Calculated properties

Formula; Space group; System; Theory; Remark; Result
P-4m2 phase of Si3Ge with bismuth substituted for 0.521% of its silicon atoms (1.9×10²⁰ dopants per cm³); -; ordered-alloy crystal, periodically repeated neutral dopant, C2v site next to 2 Si and 2 Ge, fixed undoped r2SCAN cell, no spin–orbit coupling; TASK on r²SCAN geometries; "the same calculation in HSE06 missed its lab check; another form is close in energy, and other methods may prefer it; the sampled k-points may miss some valleys"; "Fermi energy EF above the valence-band maximum (VBM) 0.990 eV; m*_opt (electrons) 0.475 m_e; ħω_p 0.740 eV"
ordered In0.25Al0.75P; P-43m; Sn_P, ordered phase of the alloy; HSE; not checked against measurements; lower end of the stable charge-state range -1 e
gas-phase ligand exchange Ta((CH3)3CN)(N(CH3)2)3 + SiH2Cl2 → TaH((CH3)3CN)(N(CH3)2)2 + SiHCl2N(CH3)2; -; -; transition-state theory with Eckart tunneling on r²SCAN-D4//ωB97X-D3(BJ); not checked against measurements; "log10 of the high-pressure-limit rate constant (cm³ molecule⁻¹ s⁻¹) at 100 °C -20.1; log10 of the high-pressure-limit rate constant (cm³ molecule⁻¹ s⁻¹) at 200 °C -19.2; log10 of the high-pressure-limit rate constant (cm³ molecule⁻¹ s⁻¹) at 300 °C -18.6; log10 of the high-pressure-limit rate constant (cm³ molecule⁻¹ s⁻¹) at 400 °C -18.2"
amorphous oxide with a metal composition of In:Ga:Zn = 10:1:1; -; "O atom (bonded to 3 In and 1 Ga; 3.86 Å from the defect) at an O vacancy (charge +2; the missing O was bonded to 2 In and 1 Zn; nearest metals Zn at 1.9 Å, In at 2.2 Å, In at 2.3 Å, In at 3.2 Å and In at 3.5 Å)"; LAK on r²SCAN geometries; "such values missed their lab check; a learned potential made the glass"; oxygen-17 quadrupolar coupling C_Q 3.55 MHz
4H-SiC; P63mc; As on Si's site next to Cl on C's site, in its lowest form at each charge; r²SCAN; not checked against measurements; "lowest eigenvalue of the elastic dipole tensor in charge state +1, with the Fermi level at the VBM (positive for lattice expansion) 22.1 eV; intermediate principal value of the elastic dipole tensor (positive = expansive) for charge state +1, Fermi level at the VBM 22.1 eV; maximum eigenvalue of the elastic dipole tensor Pij for q = +1 and EF = E_VBM (positive = expansive) 24.8 eV"
a-SiO2 slab with a surface OH concentration of 4.1 per nm²; -; "reaction O-H* + O-SnMe3* → (O)2SnMe2* + CH4 (later ligand exchange; following O-H* + SnMe4 → O-SnMe3* + CH4; the grafted Sn is bonded to one O of the surface), periodic cell with a 1.45 nm² cross section"; HSE06-D3(BJ)//r²SCAN+rVV10 with a CCSD(T) cluster correction; "r2SCAN+rVV10 missed its lab check on barriers; may be largely strain; one patch of a glass that a learned potential made"; "barrier height ΔE‡ 1.62 eV; E(TS) − E(adsorbed products) 2.12 eV"
gas-phase dissociative electron attachment e⁻ + Pt(MeCp)Me2(NH2) → Pt(MeCp)Me2 + NH2⁻; -; -; ωB97M-V//ωB97X-D3(BJ); not checked against measurements; thermochemical onset at 0 K 1.41 eV
Ti3SiC2; P63/mmc; vacancy-assisted tantalum migration, Ta substituting for Si together with an Si vacancy as the initial state, whose lowest-energy solute-vacancy complex places Ta on an Ti site; r²SCAN; "not checked against measurements; activation energies built on it missed their lab check"; "migration energy in the (001) plane 1.23 eV; E_saddle,max (solute hops) − E_min (solute–vacancy pair) 1.23 eV"
undercoordinated In with one dangling bond, two bonds to As and one to O near the interface of HfO2-capped, In-terminated InAs(001); -; 0.3 Å into the InAs from interface 1, the upper cation-terminated (001) face of InAs against HfO2, total charge 0, reaction: among the atoms of In• + HF, a step that breaks As-In and F-H and forms As-H; r²SCAN+rVV10 + transition-state theory with a kT/h prefactor; "one path at one site in one model; a more direct path may be much lower; not checked against measurements"; "log10 kf (kf in s⁻¹, ZPE-corrected) at 125 °C 9.5; log10 kf (kf in s⁻¹, ZPE-corrected) at 400 °C 11.1; log10 of the ZPE-corrected reverse rate constant in s⁻¹ at 125 °C 4.0; log10 of the ZPE-corrected reverse rate constant in s⁻¹ at 400 °C 7.9"
the reaction Mo(NH3)P(PF3)4* → Mo(NH3)(PF3)4* + P* on Mo/N-terminated β-Mo2N(001); -; -; harmonic transition-state theory on rev-vdW-DF2; this method missed its lab check on barriers; "log10 of the forward rate constant in s⁻¹ at 200 °C 4.0; log10 of the forward rate constant in s⁻¹ at 300 °C 5.5; log10 of the forward rate constant in s⁻¹ at 400 °C 6.6; log10(k_rev/s⁻¹) at 300 °C, per site at unit coverages 4.2"
MoC; P-6m2; vacancy-assisted iron migration, substitutional on the Mo site, paired with V_Mo; PBEsol on r²SCAN geometries; the same calculation in r2SCAN missed its lab check; Q at fixed vacancy concentration 3.09 eV
bare Ge(100), with buckled dimers (p(2×2)); -; "surface Ge atom (bonded to 3 Ge, and to C of the adsorbate; 0.4 Å below the adsorbate-free surface's top heavy atom; one of 2 alike) beside the adsorbed product of the step AlMe2* → AlMe* + Me* (earlier: AlMe3 monomer dissociates at its bond to Me), coverage 0.78 per nm²"; r²SCAN ΔSCF on r²SCAN+rVV10 geometries; "its lab check passed, but had no case like this; a 3p hole stands in for the 3d one; the product may have lower forms"; "Ge 3d5/2 core ionization energy (relative to the vacuum level of the surface with no adsorbate, calibrated using one experimental peak) 33.80 eV; germanium 3d5/2 core-electron binding energy shift (ΔCEBE) from the same level in the substrate 0.00 eV; initial-state contribution to the Ge 3d5/2 core-level shift relative to the substrate peak -0.17 eV; core-hole screening contribution to the Ge 3d5/2 BE shift relative to the substrate signal 0.17 eV"
interstitial Rh atom in borosilicate glass with a B:Si ratio of 4:15; -; averaged over the lowest-energy site in each cell; r²SCAN+rVV10 on r²SCAN geometries; "not checked against measurements; the glass is a bond-switching model"; "(2+/+) CTL above the VBM 0.53 eV; (+/0) CTL above the VBM 3.23 eV; (0/−) CTL above the VBM 4.19 eV"
RhF6* scission to RhF5* + F* on Si-terminated RhSi (011) (MnP structure type, axis convention b < a < c) precovered by 7.6 I nm⁻²; -; simulation cell of 1.58 nm² in the surface plane; RPBE//rev-vdW-DF2; the layer rearranges into a higher form than its reference, and a lower one may exist; "activation energy from the adsorbed reactant 0.14 eV; transition-state destabilisation relative to the clean surface, both energies referenced to the gas (positive = less stable) 2.83 eV"
amorphous oxide with a metal composition of In:Ga:Zn = 3:2:1; -; "Ga atom (bonded to 4 O and 1 H; to 4 O without the defect; 1.92 Å from the defect) at interstitial H (charge -1; as H on metal; nearest metals Ga at 1.7 Å, Ga at 1.9 Å, Ga at 2.8 Å, Ga at 2.9 Å and In at 3.3 Å)"; r²SCAN; "not checked against measurements; a learned potential made the glass; usually not the lowest form at this charge; without the cell's charged background, about 0.2 eV higher per unit of positive charge; with the core hole its sign may differ"; "initial-state Ga 1s core-level binding energy shift relative to the Ga average in the defect-free film 0.03 eV; change in the atom's initial-state Ga 1s binding energy on introducing the defect 0.07 eV"
AlN(0001), with three F for every four top Al atoms; -; "surface F atom (bonded to Al; 0.1 Å below the adsorbate-free surface's top heavy atom; one of 4 alike) beside intact adsorbed TiCl4, coverage 1.00 per nm²"; r²SCAN on r²SCAN+rVV10 geometries; "the slab has an unscreened polarization field; a bond of the surface opens"; "Bader effective charge of fluorine in the ground state -0.85 e; Q_Bader of F (final state, incl. core-hole charge) -0.01 e; highest minus lowest initial-state F 1s core-level shift (CLS) among like atoms 0.21 eV"